Within DFT-LDA, Ba-doped rock-salt MgO (2 Ba replacing Mg in 16 formula units) (one quasi-random cell, stress-free, space group Fmm2, pseudocubic axes a ≤ b ≤ c) (remark: not checked against measurements; the rock-salt cell is partly reconstructed; includes local shifts around the defects) is found to have an average polar displacement of Mg along a of 0.000 angstrom, a mean polar displacement Δ_Mg along b of 0.210 angstrom, a mean Mg polar displacement ⟨u<sub>c</sub>⟩ of 0.210 angstrom and an ionic polarization P<sub>ion</sub> (nominal charges) of 46.8 μC/cm2.